Simulation summary

DFT (r2SCAN) gives Al in dilute solid solution in Ti$_{3}$B$_{4}$ (#71) a solution energy of Al of 1.55 eV, a solution energy of Al at the solubility limit of 2.18 eV and an Al solute misfit volume ΔV of -1.5 Å3.

DFT (r2SCAN) gives Al in dilute solid solution in NiSi (#59) a solution energy of Al of -0.61 eV, a solution energy of Al at the solubility limit of 0.31 eV and an Al solute misfit volume ΔV of 1.4 Å3.

DFT (r2SCAN) gives a dilute Al solute in Ta5B6 (Cmmm) a solution energy of Al of 0.79 eV, a solution energy of Al at the solubility limit of 0.84 eV and an Al solute misfit volume ΔV of -2.6 Å3.

DFT (r2SCAN) gives Al in dilute solid solution in MnCoGe$_{4}$ (#87) a solution energy of Al of -0.68 eV, a solution energy of Al at the solubility limit of -0.02 eV and an Al solute misfit volume ΔV of -1.5 Å3.

DFT (r2SCAN) gives Al in dilute solid solution in FeB-type HfSi (#62) a solution energy of Al of -0.27 eV, a solution energy of Al at the solubility limit of 0.11 eV and an Al solute misfit volume ΔV of 3.9 Å3.

DFT (r2SCAN) gives Al in dilute solid solution in cementite-type Co$_{3}$C a solution energy of Al of -0.59 eV, a solution energy of Al at the solubility limit of 0.48 eV and an Al solute misfit volume ΔV of 2.1 Å3.

DFT (r2SCAN) predicts that Al in dilute solid solution in WRu$_{3}$ (#194) has a solution energy of Al of -0.95 eV, a solution energy of Al at the solubility limit of 0.74 eV and an Al solute misfit volume ΔV of 0.8 Å3.

DFT (r2SCAN) gives a dilute Al solute in Zr5C4 (R-3m) a solution energy of Al of 0.81 eV, a solution energy of Al at the solubility limit of 1.71 eV and an Al solute misfit volume ΔV of -5.5 Å3.

DFT (r2SCAN) gives a dilute Al solute in W2C (P-31m) a solution energy of Al of 0.10 eV, a solution energy of Al at the solubility limit of 0.43 eV and an Al solute misfit volume ΔV of -1.3 Å3.

DFT (r2SCAN) predicts that Al in dilute solid solution in AlB2-type YSi$_{2}$ has a solution energy of Al of -0.22 eV, a solution energy of Al at the solubility limit of -0.15 eV and an Al solute misfit volume ΔV of 4.1 Å3.

DFT (r2SCAN) predicts that a dilute Al solute in Co10GeB3 (Fm-3m) has a solution energy of Al of -1.07 eV, a solution energy of Al at the solubility limit of 0.00 eV and an Al solute misfit volume ΔV of 0.8 Å3.